Simulation summary

At the LDA level, monoclinic HfO2 (P21/c) (remark: doubtful: it includes the strain energy of another functional's geometry) shows a structural energy difference relative to the Pca21 form of -17.30 meV per atom.

According to PBE, cubic ZrO₂ (Fm3̄m, #225) has a structural energy difference relative to the Pca21 form of 47.18 meV per atom.